Simulation summary

PbGeTi2O6 (space group I4mm, No. 107)
functional: PBEsol+U
remark: doubtful: it includes the strain energy of another functional's geometry
mixing enthalpy with respect to P4mm PbTiO3 and P4mm GeTiO3: -16.58 meV atom⁻¹